Simulation summary

| compound | symmetry | case | theory | electronic density of states near the Fermi level (within about 0.4 eV) [states/eV per atom] |
|---|---|---|---|---|
| orthorhombic Al2Mg5Ba | Immm | zinc substituting for aluminum, 1/16 substitution | HSE06 | 0.363 |